{"compound": "BErO₃", "space_group": "C2/c", "method": "r2SCAN", "one-dimensional rms displacement of Er atoms at 298 K [angstrom]": 0.059, "one-dimensional rms displacement of B atoms at 298 K [angstrom]": 0.061, "one-dimensional rms displacement of O atoms at 298 K [angstrom]": 0.069}
{"compound": "Sr4Al6O12Te", "space_group": "I-43m", "method": "r2SCAN", "remark": "signs depend on the cell's orientation", "piezoelectric charge constant (d14) [pC/N]": 4.9}
{"compound": "O₉P₃Sn", "space_group": "P312", "method": "r2SCAN", "Frohlich constant for electrons": 5.93, "dimensionless Fröhlich hole–phonon coupling constant": 34.1, "mean energy of the longitudinal polar phonons [meV]": 46}
{"compound": "AgRu(PO4)2", "space_group": "C2/m", "method": "r2SCAN", "average frequency weighted by the Ag partial VDOS [1/cm]": 100, "average frequency weighted by the Ru partial VDOS [1/cm]": 270, "average frequency weighted by the P partial VDOS [1/cm]": 600, "average frequency weighted by the O partial VDOS [1/cm]": 500}
{"compound": "ordered In₀.₅Ga₁.₅O₃", "space_group": "P-1", "method": "r2SCAN", "pressure dependence ∂νi/∂P of the highest-frequency vibration [cm-1/GPa]": 5.0, "γi of the highest-frequency mode": 1.11, "lowest mode Grüneisen parameter γi, excluding modes below 50 cm-1": -0.7, "bulk modulus (K) [GPa]": 163}
{"compound": "F₆FeSr₂", "space_group": "P2₁/c", "system": "at 300 K", "method": "r2SCAN+U", "frequency ω at which the normalized cumulative κL reaches 50% [1/cm]": 44, "frequency ω at which the normalized cumulative κL reaches 90% [1/cm]": 151}
{"compound": "Ag₃S₃Y", "space_group": "R-3", "method": "r2SCAN with spin–orbit coupling", "900 K intrinsic carrier concentration [per cm³]": 4.1e+15}
{"compound": "ordered Hf₀.₅Zr₀.₅O₂", "space_group": "I4₁/a", "method": "r2SCAN", "formation enthalpy [eV/atom]": -3.73}
{"compound": "Fe₂Ge₃O₈", "space_group": "C2/m", "method": "r2SCAN+U", "root mean square displacement (RMSD) of Fe along the crystallographic a axis at 298 K [angstrom]": 0.069, "r.m.s. amplitude of vibration of iron parallel to the b axis at 298 K [angstrom]": 0.071, "298 K rms displacement ⟨u_c²⟩^(1/2) of iron atoms [angstrom]": 0.081, "root mean square displacement (RMSD) of Ge along the crystallographic a axis at 298 K [angstrom]": 0.069, "r.m.s. amplitude of vibration of germanium parallel to the b axis at 298 K [angstrom]": 0.057, "298 K rms displacement ⟨u_c²⟩^(1/2) of germanium atoms [angstrom]": 0.055}
{"compound": "In₂S₂SeSi", "space_group": "P-1", "method": "r2SCAN+rVV10", "root mean square displacement (RMSD) of Se along the crystallographic a axis at 298 K [angstrom]": 0.162, "r.m.s. amplitude of vibration of selenium parallel to the b axis at 298 K [angstrom]": 0.163, "298 K rms displacement ⟨u_c²⟩^(1/2) of selenium atoms [angstrom]": 0.167, "root mean square displacement (RMSD) of S along the crystallographic a axis at 298 K [angstrom]": 0.170, "r.m.s. amplitude of vibration of sulfur parallel to the b axis at 298 K [angstrom]": 0.157, "298 K rms displacement ⟨u_c²⟩^(1/2) of sulfur atoms [angstrom]": 0.151}
{"compound": "Ag₃AsF₁₂", "space_group": "P-1", "method": "r2SCAN", "formation enthalpy [eV/atom]": -1.66}
{"compound": "GeTeSe", "space_group": "P1", "system": "at 300 K", "method": "r2SCAN+rVV10", "a-axis lattice thermal conductivity of a single 100 nm grain [W/m·K]": 4.0, "κL along b in a single 100 nm grain [W/m·K]": 1.2, "phonon thermal conductivity in the c direction inside one 100 nm grain [W/m·K]": 0.57}
{"compound": "CaGeTe2", "space_group": "Pm", "method": "r2SCAN+rVV10 and r2SCAN", "band center of the strongest IR absorption [1/cm]": 84, "IIR of the strongest band [km/mol]": 464, "total infrared intensity [km/mol]": 1159, "largest ωLO among the polar modes [1/cm]": 208}
{"compound": "melilite-type Be₂GeO₇Pr₂", "system": "at 600 K", "method": "r2SCAN", "lattice contribution to the thermal conductivity [W/m·K]": 4.0, "κ_lat without phonon-isotope scattering [W/m·K]": 4.0, "κph with boundary scattering for 100 nm grains [W/m·K]": 2.8, "thermal diffusivity of the lattice [mm²/s]": 1.3, "constant-volume heat capacity [MJ/(m³ K)]": 3.11, "anharmonic linewidth/frequency (heat-capacity-weighted, %)": 4.0}
{"compound": "Na2FeF5", "space_group": "C2/c", "system": "at 300 K", "method": "r2SCAN+U", "cubic anharmonic force as a percentage of the harmonic force at classical thermal displacements": 22, "4ph percentage of the scattering rate of heat-carrying modes": 26, "percentage contribution of tunneling to thermal conductivity": 40}
{"compound": "Ba₆S₈Zr", "space_group": "Fm-3m", "system": "at 600 K", "method": "r2SCAN+rVV10", "lattice contribution to the thermal conductivity [W/m·K]": 1.4, "κ_lat without phonon-isotope scattering [W/m·K]": 1.4, "κph with boundary scattering for 100 nm grains [W/m·K]": 0.96, "thermal diffusivity of the lattice [mm²/s]": 1.1, "constant-volume heat capacity [MJ/(m³ K)]": 1.25, "anharmonic linewidth/frequency (heat-capacity-weighted, %)": 6.2}